Calculated properties

At the DD-RSH-CAM level, Pd on Al's site in InAl3P4 in P-43m (an ordered alloy) shows an emission width at 300 K (electron capture at charge 0) of 0.28 eV.
According to r2SCAN+rVV10, a surface Zr atom (bonded to H and 6 O; 1.2 Å below the adsorbate-free surface's top heavy atom) beside intact adsorbed Si2H6 on hydroxyl-covered monoclinic ZrO2(-111) with a bridging OH density of 4.5 × 10¹⁴ cm⁻² (adsorption density 0.75 nm⁻²) (remark: a bond of the surface opens) has a bond length Zr-H of 2.04 Å, a shortest bond length Zr-O of 2.07 Å and a longest bond length Zr-O of 2.33 Å.
According to rev-vdW-DF2 on r2SCAN+rVV10 geometries, the reaction B-O + H2S → B-SH + H-O of one molecule with one B-O bond in borophosphosilicate glass with three B and two P to 14 Si (modelled as Si28B6P4O75) (mean over 3 typical bonds) (remark: the same calculation in r2SCAN+rVV10 missed its lab check on reaction energies; the glass is a bond-switching model; at some sites the attacked bond doesn't fully break) has a reaction energy (from the free gas and the empty glass, negative if favourable) of 0.94 eV.
At the HSEsol level, the F-Ca pair (FO–CaY) in bixbyite yttrium oxide (minimum-energy configuration at every charge state) (remark: not checked against measurements) shows a relaxation volume (charge +1, Fermi level at the valence band top) of 3.7 Å³ and a relaxation volume (charge +1, Fermi level at the conduction band bottom) of 8.0 Å³.
According to rev-vdW-DF2, the band of the symmetric stretch of H bonded to Ru and Si (mixed with the antisymmetric stretch of H bonded to Ru and Si; 2 modes per cell) at the reacting site before the step Cl* + SiH3* → SiH3Cl (earlier: SiH3Cl dissociates at its bond to Cl) on Ru(0001) with no preadsorbed species (A_cell = 1.0 nm²) (remark: such values missed their lab check in r2SCAN+rVV10) has a harmonic wavenumber (intensity-weighted mean) of 1724 cm-1.
At the DFT-HSE06 level, interstitial H near the Si(001)/HfSiO4 interface (0.1 Å into the Si from interface 2, the lower (001) face of Si against HfSiO4, bonded to 1 O at charge +1, bonded to 1 Si at charge -1) (remark: one site in one model; its rebonding leaves an atom further out short of a bond; this method missed its lab check; includes rebonding) shows a mass-weighted displacement ΔQ between the charge states (+1/-1) of 7.8 amu^½ Å.
At the r2SCAN molecular dynamics level, the recoil ejection of Hf from the surface of rearranged form of bare monoclinic HfO2(001), then modified (O replaced by 2 F: 0.9 per nm²) (kick along the outward normal to the Hf atom, which has 5 Hf-O and 1 Hf-F bonds to the surface and lies 1.20 Å below the highest atom, 1.06 nm² cell at 0 K) (remark: not checked against measurements; may be off, as the trajectory didn't conserve energy well) shows a threshold recoil energy (at which the Hf leaves as HfFO2) of 17.5 eV.
At the LAK + Landauer transport level, the (43-71) twinning boundary in the WC-type phase of TaN (remark: the same calculation in r2SCAN missed its lab check on pure metals' clean boundaries; a lower structure may exist; sensitive to the cell, as the crystal has few channels) shows a specific resistance of 201 fΩ m², a mean electron reflection probability of 85.2 % and a Landauer conductance per area of 0.004248 ×10¹⁵ S/m².